Computed values

Q: What does DFT-r2SCAN give for cubic Mn3CoN in Pm-3m?
A: The highest magnetic moment on any atom is 3.11 Bohr magnetons, the magnetization is 2.37 T, the absolute spin polarisation at the Fermi level is 36 % and the FM stabilisation energy against the most favourable competing order is 19 meV per magnetic atom.